optB88-vdW gives monoclinic Y5InN6 in P2/m ((010) in-plane biaxial strain of +2.4%) a calculated Eg^dir of 0.614 eV.

HSE12 predicts that trigonal TiHfSSe3 in P3m1 (at 0.5 GPa) (remark: doubtful) has a calculated Eg^dir of 1.000 eV.